Simulation summary

Stillinger-Weber (force field) gives rhombohedral Cd3Hg4STe6 [R3m] (remark: without LO-TO splitting) a maximum zone-center phonon frequency (no LO-TO splitting) of 326 cm-1.
BEEF-vdW gives rhombohedral LiTe2Yb [R-3m] (remark: without LO-TO splitting) a maximum zone-center phonon frequency (no LO-TO splitting) of 258 cm-1.